Calculated properties

compound	system	method	remark	+1/0 trap level above the valence band edge of amorphous Al2O3 [eV]
V_O defect in the interface region of a-Al2O3 on a-SiO2	d = 5.2 Å from interface 1 into a-Al2O3, local coordination 4 × Al	r²SCAN	one site in one model; a metastable level in HSE06; includes a wider rearrangement of the stack; not converged with the cell's size; the same calculation in HSE06 missed its lab check	3.14